First-principles data

formula  system  theory  remark  result
pristine monoclinic ZrO2(-111)  C atom (bonded to 3 H and C; one of 6 alike) of intact adsorbed SiH2(NHtBu)2, adsorbed at an areal density of 0.75/nm²  r²SCAN ΔSCF on r²SCAN+rVV10 geometries  its lab check passed, but had no case like this  BE(C 1s) relative to E_vac of the surface prior to adsorption (single-line experimental calibration) 289.81 eV
amorphous InGaZnO_x (In/Ga/Zn molar ratio 3/2/1)  O atom (neighbours Ga at 1.81 Å (which has 4 O), Ga at 1.88 Å (5 O), In at 2.10 Å (6 O); 3.44 Å from the defect) at an O vacancy (charge 0; the missing O was bonded to 3 In and 1 Ga; nearest metals In at 1.9 Å, In at 2.1 Å, In at 2.4 Å, Ga at 2.4 Å and Ga at 3.7 Å)  r²SCAN with a full core hole  such values missed their lab check; a learned potential made the glass; it may ionize in a larger cell  ΔE_onset (O K-edge XAS, relative to the same atom without the defect) -0.08 eV; centre-of-gravity shift of the O K-edge absorption spectrum with respect to the same atom in the defect-free cell 0.12 eV